Calculated properties

Calculations on a two-dimensional structure of Sc2Te3 with LDA yield an ionization potential of 5.39 eV.
With optB88-vdW, we obtain for a sheet of AuC12 a work function of 4.82 eV.
With r2SCAN, we obtain for Ti2NbN3 in Cmmm, no. 65 (remark: doubtful: it includes the strain energy of another functional's geometry) a formation energy of -1.70 eV per atom.
With r2SCAN+rVV10, we obtain for D022 TiAl3 a formation energy of -0.44 eV per atom. Experiment gives it a formation enthalpy of -142.3 kJ/mol (γ).